Calculated properties

With DFT-r2SCAN, we obtain for InAlP2 (P-4m2) with Si on 3.12% of the Al sites (3.4×10²⁰ cm⁻³) (ordered alloy, periodic array of neutral dopants, at the undoped r2SCAN lattice, no spin-orbit coupling) (remark: not checked against measurements) an energy of the electron valley a fraction 0.21 from Γ toward Z, referenced to the CBM, undoped host of 0.133 eV, a shift on doping of the conduction valley located 0.21 of the way from Γ to Z relative to the conduction band minimum of -0.036 eV, an energy of the conduction valley at R relative to the band edge in the undoped host of 0.264 eV and a change in the R-point conduction valley energy measured from the band edge due to doping of 0.001 eV.